Computed values

Li3LaBi2 (P-3m1) (+2% biaxial strain in the (0001) plane, other dimensions held) was studied in RPBE, where its strain energy equals 5.339 meV per atom and its mean in-plane stress σ_∥ (positive = tensile) equals 1.599 GPa.